DFT results

Calculations on tetragonal TaPt₁₄Cu in P4/mmm with EAM (force field) yield a bulk modulus B_0 of 264 GPa.
Calculations on tetragonal Cu₂NiAl₃ in P4/mmm with vdW-DF3-opt2 yield a D(E) averaged from about 0.4 eV below to about 0.4 eV above E_F of 0.228 states/eV per atom.
Calculations on orthorhombic La₅Ir₂Sb in Fmmm with rMS-RPBEl yield a D(E) averaged from about 0.4 eV below to about 0.4 eV above E_F of 0.885 states/eV per atom.
With DFT-r2SCAN, we obtain for the (11-20) surface of Ir2CoAl in P3m1 (8.1 Å film) (remark: doubtful) a surface energy per unit area of 2.40 J/m2.
Calculations on a neutral Ca vacancy (V_Ca) (site 1 of 2) in monoclinic Ca₃Sb₂S₄Te₂ in C2/m (supercell size: 33 atoms) with HSE06+D3(BJ) (remark: doubtful: the k-mesh, or the interpolation on it, may be too coarse) yield a theoretical widest band gap in the vicinity of the Fermi level of 1.451 eV.
Calculations on the (001) surface of HfTi2Sb in Cmcm (3.9 Å film) with MS-PBEl yield a D(E) averaged from about 0.2 eV below to about 0.2 eV above E_F of 1.661 states/eV per atom.
With DFT-PBEsol, we obtain for the (110) facet of tetragonal Mg₄AgGa₅ in P4/mmm (8.5 Å slab) a surface energy per unit area of 0.79 J/m2.
With DFT-HSE06, we obtain for a substitutional B impurity (B_C) in simple hexagonal graphite (C) (sublattice concentration 1/36) (remark: doubtful) a net μ_spin per cell of 0.000 μB and a largest atomic spin magnetic moment of 0.000 μB.
With DFT-HSE06, we obtain for a (001) film of LaRuIn4 (about 15 Å thick (on the ordered crystal's own axes), with Ga for the outermost In) a theoretical bandgap of 0.00 eV.
Calculations on a (101) film of HfTiSi (about 10 Å thick (on the ordered crystal's own axes), with Zr for the outermost Ti) with DFT-r2SCAN yield a work function φ of 3.27 eV.
With rVV10, we obtain for monoclinic Sc₂Sb₂Se₃Te₃ in Cm an electron band mass of 0.39 m_0.
With SOGGA11, we obtain for W on the Ta site (W_Ta) in orthorhombic TiTa₂Mo in Immm (sublattice concentration 1/18) a D(E) averaged from about 0.4 eV below to about 0.4 eV above E_F of 1.141 states/eV per atom.